Task: estimate the PET-OMat-S (machine-learned potential) result for orthorhombic NiSiTa (Pnma, #62).
Answer: ΔEf -0.69 eV/atom

Task: estimate the HSE06 result for orthorhombic LaPPt2 (Cmmm, #65) (remark: doubtful: it includes the strain energy of another functional's geometry).
Answer: ΔEf -1.27 eV/atom

Task: estimate the vdW-DF result for ScHfIrCo (F-43m) (remark: doubtful: it includes the strain energy of another functional's geometry).
Answer: ΔEf -0.76 eV/atom

Q: What does r2SCAN give for tetragonal Mn5Sc4W (P4/mmm, #123) (remark: doubtful)?
A: The ΔEf is 0.02 eV/atom.

Task: estimate the MACE-MPA-0 (machine-learned potential) result for trigonal CoCuNi2Sn4 (P-3m1, #164).
Answer: ΔEf -0.13 eV/atom

Task: estimate the r2SCAN result for triclinic Ba8GeP8Sn3 (P1, #1) (remark: doubtful: it includes the strain energy of another functional's geometry).
Answer: ΔEf -1.00 eV/atom

Task: estimate the rVV10 result for monoclinic C4H7N3Te2 (P21/c, #14).
Answer: ΔEf 0.06 eV/atom

Task: estimate the RPA@PBEsol result for cubic AlCoMnPt (F-43m, #216) (remark: doubtful: it includes the strain energy of another functional's geometry).
Answer: ΔEf -0.61 eV/atom

Q: What does r2SCAN give for triclinic Al2Se2Te (P1, #1)?
A: The ΔEf is -0.84 eV/atom.

Q: What does r2SCAN+rVV10 give for monoclinic NbS6Sn2 (C2/m, #12) (remark: doubtful: it includes the strain energy of another functional's geometry)?
A: The ΔEf is -0.74 eV/atom.

Task: estimate the LDA result for thortveitite-type scandium disilicate (remark: doubtful: it includes the strain energy of another functional's geometry).
Answer: ΔEf -3.56 eV/atom

Task: estimate the r2SCAN result for trigonal Al2S2Se3Zn2 (P-3m1, #164) (remark: doubtful: it includes the strain energy of another functional's geometry).
Answer: ΔEf -0.90 eV/atom

Q: What does PBEsol give for monoclinic CCoFeSi2Y2 (Cm, #8)?
A: The ΔEf is -0.79 eV/atom.

Task: estimate the r2SCAN result for monoclinic Cd2Ge8S5SeTe4 (Cm, #8).
Answer: ΔEf -0.20 eV/atom

Task: estimate the SG4 result for orthorhombic Te3V (Cmcm, #63) (remark: doubtful: it includes the strain energy of another functional's geometry).
Answer: ΔEf -0.29 eV/atom

Q: What does PBEsol give for Li2MgI4 (Cmmm)?
A: The ΔEf is -1.35 eV/atom.

Q: What does PBEsol+D3(BJ) give for rhombohedral Au4In3Sb2Sn3 (R3m, #160) (remark: doubtful: it includes the strain energy of another functional's geometry)?
A: The ΔEf is -0.11 eV/atom.

Q: What does r2SCAN give for LaCuSb (P63/mmc)?
A: The ΔEf is -0.93 eV/atom.

Task: estimate the HSE06 result for NaBaAgTiS4 (I-4).
Answer: ΔEf -1.41 eV/atom

Task: estimate the MACE-MPA-0 (machine-learned potential) result for monoclinic HgPbTe2 (C2/m, #12) (C2/m-type ordering).
Answer: ΔEf -0.21 eV/atom

Q: What does WC give for Ca3Ag3As2Sb (P-62m) (remark: doubtful: it includes the strain energy of another functional's geometry)?
A: The ΔEf is -0.79 eV/atom.

Q: What does vdW-DF give for BaFe4O7 (P63/m) (remark: not the ground state; doubtful: it includes the strain energy of another functional's geometry)?
A: The ΔEf is -1.72 eV/atom.

Task: estimate the SevenNet-l3i5 (machine-learned potential) result for trigonal Co7Ti5 (P-3m1, #164).
Answer: ΔEf -0.37 eV/atom

Task: estimate the r2SCAN+rVV10 result for tetragonal Ge4Ir3La2Rh (P-4m2, #115).
Answer: ΔEf -0.92 eV/atom